1. rhombohedral potassium niobate (R3m), at 4 GPa: r2SCAN+rVV10 (remark: doubtful) hole mass (harmonic mean over directions) 1.446 m_e
2. TaGaN2 (P3m1), on the lattice of TaAlN2: GGA-PBEsol calculated band gap 0.0 eV
3. half-Heusler HfPtGe (F-43m), +0.8% uniaxial strain along [001]: r²SCAN volume 19 Å³ per atom
4. lithium iodide (Fm-3m): GGA-PBEsol lattice constant a 5.902 Å, density 4.324 g/cm³, mean distance to the nearest neighbour 2.951 Å, mean distance from I to its 6 nearest neighbours 2.951 Å [measured: a = 6.01 Å (rock salt), density 4.08 g/cm³ (cubic)]